DFT results

- zinc-blende InP [F-43m], Ga on P's site, charge 0, spin 1, about C3v symmetry, nucleus: In with 4 P at 2.56 Å, 4.92 Å from the atom with the most spin, mean of 3 alike: DFT-HSE06 (remark: the ground state is unsure; the isotropic part lacks core polarization) principal ¹¹⁵In hyperfine coupling constant of smallest magnitude -11.8 MHz, intermediate-magnitude principal value of the ¹¹⁵In hyperfine tensor -12.4 MHz, ¹¹⁵In HFC tensor principal value of greatest magnitude -13.4 MHz
- HfO2 [Pca21], In on Hf's site, charge -2, spin 1/2, about C1 symmetry, nucleus: In with 5 O at 2.15 to 2.41 Å, part of the defect and with the most spin: DFT-HSE06 (remark: this charge is never the stable one; the electron may be partly the host's own; the isotropic part lacks core polarization) principal ¹¹⁵In hyperfine coupling constant of smallest magnitude 12727 MHz, intermediate-magnitude principal value of the ¹¹⁵In hyperfine tensor 12728 MHz, ¹¹⁵In HFC tensor principal value of greatest magnitude 12792 MHz
- bixbyite In2O3 [Ia-3], Hf_In–Zn_In pair, charge +1, spin 1/2, on the In site with 6 O at a mean 2.19 Å and the In site with 6 O at a mean 2.19 Å, about C1 symmetry, nucleus: In with 6 O at 2.12 to 2.26 Å, 2.26 Å from the atom with the most spin: DFT-HSE06 (remark: a lower, rearranged state exists; the isotropic part lacks core polarization) principal ¹¹⁵In hyperfine coupling constant of smallest magnitude -71.1 MHz, intermediate-magnitude principal value of the ¹¹⁵In hyperfine tensor -72.3 MHz, ¹¹⁵In HFC tensor principal value of greatest magnitude -74.8 MHz